DFT results

formula & space group & method & result \\
\hline
CaNBr & C2/m & r²SCAN+rVV10 & density ρ 3.43 g/cc; signed distance to the hull of all other phases (positive above) 57 meV/atom; atomization energy per atom 4.30 eV/atom \\
ThPdBi & P-62m & r²SCAN+rVV10 & magnetic moment per atom 0.00 μB per atom \\
NbRbCl$_{6}$ & F$\bar{4}$3m & r²SCAN+rVV10 & formation energy per atom -1.80 eV/atom \\
Ni2BeSi2 & P-3m1 & r2SCAN & density ρ 5.41 g/cc; signed distance to the hull of all other phases (positive above) -45 meV/atom; atomization energy per atom 4.95 eV/atom; Fermi-level density of states 0.22 per eV per atom \\
CsBrCl$_{4}$ & C2/m & r2SCAN & magnetic moment per atom 0.00 μB per atom \\
GaOF & Pnma & HSE06 & calculated direct band gap 5.07 eV \\
NbNaI$_{2}$Cl$_{6}$ & P$\bar{1}$ & r²SCAN+rVV10 & lowest optical phonon frequency ω$_{opt}$(Γ) 25 cm⁻¹; highest phonon frequency at Γ with the non-analytical term correction 378 cm⁻¹ \\
ZnSnB$_{2}$O$_{6}$ & R$\bar{3}$ & PBEsol, fully quasi-harmonic & PBEsol orientation-averaged coefficient of linear thermal expansion α at 300 K in the full quasiharmonic approximation 7.2 10⁻⁶/K \\